Simulation summary

[RPBE ΔSCF on r²SCAN+rVV10 geometries] bare RuAl(110), surface Ru atom (bonded to H, 6 Al and 4 Ru; level with the adsorbate-free surface's top heavy atom; one of 2 alike) beside reacted AsH3 (split into AsH (on Al and Ru) and 2 × H (on Ru)), coverage 1.00 per nm² (remark: its lab check passed, but had no case like this; other products may be lower): Ru 3d5/2 relative binding energy (substrate line set to zero) = -0.03 eV